Calculated properties

K3NaMg2Si2O8 (P-4, tetragonal) / HSE06 / theoretical band gap: 5.89 eV
MgNb6O16 (Cm) / HSE06 / theoretical band gap: 3.80 eV
BaCaMgCd6P6 (P312, trigonal) / HSE06 / theoretical band gap: 0.85 eV
BaCeAs2 (Fd-3m, cubic) / HSE06 / theoretical band gap: 0.95 eV
Cs3ZrTeBr5 (Cmmm, orthorhombic) / HSE06 / theoretical band gap: 1.71 eV
Bi2ZrTiO7 (P1, triclinic) / r²SCANh / theoretical band gap: 4.01 eV
MgHg5S6 (C2) / HSE06 / theoretical band gap: 2.66 eV
ScNb3O6 (P-62m, hexagonal) / HSE06 / theoretical band gap: 1.51 eV